First-principles data

Task: estimate the r²SCAN result for a (001) slab of MnP-type IrSi (Pnma, #62) (outermost layer Si, subsurface Ir).
Answer: surface energy γ 2.35 J/m2

Task: estimate the r2SCAN with HSE06 band edges result for a Li dopant on a Ca site (Li_Ca) in CaGe4O9 (C2, #5).
Answer: zero-phonon line energy E_ZPL for capture of an electron by the defect with charge 0 3.57 eV, relaxation energy for electron capture in charge state 0 1.31 eV, avg. phonon energy (e⁻ capture at q = 0) 61 meV, Huang–Rhys factor S (lower bound, electron capture, q = 0) 21.5, classical barrier height Eb for radiationless electron capture at defect charge 0 0.97 eV and peak emission energy Eem for electron capture at charge 0 (if radiative) 2.25 eV

Q: What does r2SCAN with HSE06 band edges give for H in an interstitial position (H_i) in AlCu2BS4 (I-4, #82)?
A: The zero-phonon line energy E_ZPL for capture of an electron by the defect with charge +1 is 1.70 eV and the relaxation energy for electron capture in charge state +1 is 1.64 eV.

Task: estimate the r²SCAN result for a (110) slab of GaMg8 (I4/mmm, #139) (outermost layer Mg2Ga, subsurface 3 Mg).
Answer: work function Φ 3.64 eV

Task: estimate the r²SCAN result for a dilute Te solute in WC-type MoN (P-6m2) (remark: it replaces Mo).
Answer: heat of solution ΔH_sol at the solubility limit 6.15 eV and solute misfit volume 9.4 Å³ per solute atom

Task: estimate the r²SCAN result for H_i diffusion in AlN (1+ charge state).
Answer: Em in the (0 0 1) plane 0.89 eV and upper bound on the 3D migration barrier 0.95 eV

Task: estimate the r²SCAN result for a (110) slab of Ni3Fe5 (Cmmm, #65) (outermost layer 2 Fe, subsurface Ni).
Answer: work function Φ 3.92 eV

Task: estimate the HSE06 result for a Pm dopant on a Cd site (Pm_Cd) in SnCdAsP (I2_12_12_1, #24) (remark: 4f levels left out).
Answer: ε(1+/0) − Ev 0.75 eV and Ec − ε(1+/0) 0.00 eV

Q: What does r2SCAN with HSE06 band edges give for a vacant O site (Va_O) in beta-V2Mg2O7 (Wyckoff 2i, x = 0.32, y = 0.26, z = 0.23, growth conditions giving the defect its lowest formation energy) (remark: further charges may be stable)?
A: The formation energy with the Fermi level at midgap is 0.15 eV.

Q: What does r²SCAN give for Y5S7 (C2/m, #12)?
A: The volume per atom is 22.9 Å^3/atom.

Q: What does HSE06 on a learned potential's paths give for Ba vacancy (Va_Ba) diffusion in inverse perovskite Ba3GeO (Pnma, #62) (ion charge: 2, path: the easiest)?
A: The migration barrier Em is 0.37 eV.

Q: What does r²SCAN give for the (10-11) surface of alpha-quartz-type GaAsO4 (P3121) (ending in half a plane of Ga over GaO, from the bulk band edges)?
A: The electron affinity (EA) is 5.12 eV.

Q: What does r2SCAN+rVV10 give for a (001) slab of BiCa2 (I4/mmm, #139) (outermost layer Ca, subsurface Bi)?
A: The surface energy γ is 0.58 J/m2.

Task: estimate the r2SCAN with HSE06 band edges result for In on As's site in Li4InAsO6 (C2).
Answer: no. of unpaired e⁻ (charge +2) 0.00, no. of unpaired e⁻ (charge -1) 1 and no. of unpaired e⁻ (charge -2) 0.00

Task: estimate the HSE06 result for Si on Ga's site in CuZnGaSe3 (Cm).
Answer: ε(1+/0) − Ev 1.18 eV and Ec − ε(1+/0) 0.01 eV

Q: What does r²SCAN give for a (11-20) slab of AlBiO3 (R3m, #160) (outermost layer O, subsurface BiAlO, from the bulk band edges)?
A: The electron affinity (EA) is 3.14 eV.

Q: What does r²SCAN give for a (101) slab of WPuC2 (Pnma, #62) (outermost layer Pu, subsurface C)?
A: The outward relaxation of surface Pu atoms relative to the slab center is -0.06 angstrom.

Task: estimate the r2SCAN+U result for a (010) slab of CaZnFeAs2O10 (P-1, #2) (outermost layer O, subsurface Fe (out of CaFe) and O, from the bulk band edges).
Answer: electron affinity (EA) 6.51 eV

Task: estimate the r²SCAN result for a (10-10) slab of trigonal LaF3 (outermost layer F, subsurface LaF, F and F).
Answer: depth of empty surface states below the conduction band minimum 0.36 eV and scalar surface stress ½ Tr f (positive if tensile) 1.1 N/m

Task: estimate the r2SCAN with HSE06 band edges result for a vacant B site (Va_B) in boron subarsenide (B6As) (Wyck. 18h, x/a = 0.1, y/b = 0.9, z/c = 0.38, allowed chemical potentials that minimize the defect's E_f) (remark: further charges may be stable).
Answer: formation energy E_f of the defect with charge +3 for a Fermi level at the top of the valence band 3.62 eV, formation energy E_f of the defect with charge +2 for a Fermi level at the top of the valence band 3.21 eV, formation energy E_f of the defect with charge +1 for a Fermi level at the top of the valence band 3.42 eV, formation energy E_f of the defect with charge 0 for a Fermi level at the top of the valence band 4.75 eV, formation energy E_f of the defect with charge -1 for a Fermi level at the top of the valence band 6.80 eV and formation energy E_f of the defect with charge -2 for a Fermi level at the top of the valence band 9.70 eV

Task: estimate the r2SCAN+rVV10 result for a (001) slab of C4H6O7Sr (P2_1, #4) (outermost layer H (out of HO), subsurface half a layer of O, H, Sr, half a layer of O, O (out of HO) and O).
Answer: surface energy γ 0.44 J/m2

Task: estimate the r2SCAN with HSE06 band edges result for W on Ba's site in tetragonal BaTiO3 (P4mm) (remark: further charges may be stable; By its imaginary polar vibration the perfect crystal would distort at 0 K, and these numbers are for the undistorted form).
Answer: no. of unpaired e⁻ (charge +4) 0.00, no. of unpaired e⁻ (charge +3) 1 and no. of unpaired e⁻ (charge +2) 2

Task: estimate the r²SCAN result for a (001) slab of HgCu2CaBa2O6 (Hg1212) (outermost layer O, subsurface Ba and, on the other side, outermost layer Hg, subsurface O).
Answer: average surface energy 1.06 J/m2 and mean direction-averaged surface stress (tensile positive) 1.0 N/m

Q: What does r2SCAN+rVV10 with HSE06 band edges give for a native Al interstitial (Al_i) in wurtzite AlSb?
A: The ε(1+/0) − Ev is 1.48 eV and the Ec − ε(1+/0) is 0.16 eV.

Task: estimate the r2SCAN+rVV10 with HSE06 band edges result for H in an interstitial position (H_i) in S2I2O11 (P2_1/c, #14) (equilibrated with the crystal's decomposition phases) (remark: further charges may be stable).
Answer: formation energy E_f of the defect with charge +1 for a Fermi level at the top of the valence band -1.55 eV, formation energy E_f of the defect with charge 0 for a Fermi level at the top of the valence band 1.57 eV and formation energy E_f of the defect with charge -1 for a Fermi level at the top of the valence band 4.66 eV

Task: estimate the r2SCAN+rVV10 result for NiCoS4 (P2/m).
Answer: area-normalized exfoliation energy 40.7 meV/Å², per-atom exfoliation energy 131 meV per atom, exfoliation energy of the unrelaxed monolayer 49.6 meV/Å², single-layer electronic density of states at the Fermi energy 0.49 per eV per atom and work function of the layer 6.20 eV

Q: What does r2SCAN+rVV10 with HSE06 band edges give for Zn vacancy in CdZnTe2 (Cm) (site 2a at 0.49 0 0.49)?
A: The ε(2+/0) − Ev is 0.07 eV, the Ec − ε(2+/0) is 1.76 eV, the ε(0/1-) − Ev is 0.21 eV, the Ec − ε(0/1-) is 1.63 eV, the ε(1-/2-) − Ev is 0.47 eV and the Ec − ε(1-/2-) is 1.37 eV.

Task: estimate the r2SCAN with HSE06 band edges result for a vacant Te site (Va_Te) in RuTe2 (Pa-3, #205).
Answer: zero-phonon energy for hole capture at a centre of charge +1 0.54 eV, structural relaxation energy after a defect of charge +1 captures a hole 0.18 eV, average phonon energy ⟨ħω⟩ for hole trapping at a defect of charge +1 17 meV, lower-bound Huang-Rhys factor for capture of a hole by the defect with charge +1 10.2, classical hole capture barrier from the configuration coordinate diagram (initial charge +1) 0.18 eV and luminescence band maximum for radiative capture of a hole by the defect with charge +1 0.36 eV

Task: estimate the r²SCAN result for the F-As pair (F_i–As_Si) in quartz (SiO2) (P3_221, #154).
Answer: metastable ε(0/1-) − Ev 4.66 eV

Task: estimate the r²SCAN result for a (131) slab of Ga3Ir2NiZr2Hf (Amm2, #38) (outermost layer NiGa, subsurface ZrGa2).
Answer: work function Φ 4.31 eV

Q: What does DD-RSH-CAM give for O vacancy in delafossite CuRhO2 (R-3m)?
A: The ε(1+/0) − Ev is 1.09 eV, the Ec − ε(1+/0) is 1.50 eV, the ε(0/1-) − Ev is 1.98 eV and the Ec − ε(0/1-) is 0.61 eV.

Task: estimate the PBE0 result for Al on Hf's site next to Sc on Hf's site in HfZrO4 (Pc) (an ordered alloy) (remark: the host may rearrange around Al_Hf–Sc_Hf(+1); the host may rearrange around Al_Hf–Sc_Hf(0)).
Answer: ε(1+/0) − Ev 1.01 eV